Computed values

gallium(III) nitride, defect pair of Zn substituting for Ga and Mg substituting for Ga, defect charge -1, electron spin 1/2, point symmetry ~C1 / r2SCAN on HSE06 geometries / combined contribution of all gallium atoms to the net spin magnetisation -0.02 electrons / combined contribution of all magnesium atoms to the net spin magnetisation 0.01 electrons / combined contribution of all nitrogen atoms to the net spin magnetisation 0.96 electrons / combined contribution of all zinc atoms to the net spin magnetisation 0.05 electrons
β-Ga2O3 (C2/m), Tc on Ga's site, charge +2, spin 1, on the Ga site with 6 O at a mean 2.00 Å, about C1 symmetry / r2SCAN on HSE06 geometries / combined contribution of all gallium atoms to the net spin magnetisation 0.06 electrons / combined contribution of all oxygen atoms to the net spin magnetisation 0.37 electrons / combined contribution of all technetium atoms to the net spin magnetisation 1.56 electrons
gallium(III) phosphide, Nb substituting for Ga, charge state +1, S = 1/2, approximately D2d symmetry / HSE06 / combined contribution of all gallium atoms to the net spin magnetisation 0.12 electrons / combined contribution of all niobium atoms to the net spin magnetisation 0.83 electrons / combined contribution of all phosphorus atoms to the net spin magnetisation 0.05 electrons
hafnium zirconate (Pc), defect pair of an O vacancy and Ga substituting for Hf, polar o-phase, (001) planes stacked Hf/Zr/Hf/Zr, q = 0, spin state S = 1/2, O site with a first shell of 2 Hf + 1 Zr at d_avg = 2.11 Å, local symmetry ~C1 / DD-PBE0 on HSE06 geometries (remark: this charge is never the stable one) / combined contribution of all gallium atoms to the net spin magnetisation 0.42 electrons / combined contribution of all hafnium atoms to the net spin magnetisation 0.07 electrons / combined contribution of all oxygen atoms to the net spin magnetisation 0.41 electrons / combined contribution of all zirconium atoms to the net spin magnetisation 0.10 electrons
bixbyite indium sesquioxide (Ia-3), defect pair of Mo substituting for In and Ga substituting for In, charge +1, spin 1, on the In site with 6 O at a mean 2.18 Å and the In site with 6 O at a mean 2.19 Å, about C1 symmetry / HSE06 / combined contribution of all gallium atoms to the net spin magnetisation 0.01 electrons / combined contribution of all indium atoms to the net spin magnetisation 0.05 electrons / combined contribution of all molybdenum atoms to the net spin magnetisation 1.63 electrons / combined contribution of all oxygen atoms to the net spin magnetisation 0.31 electrons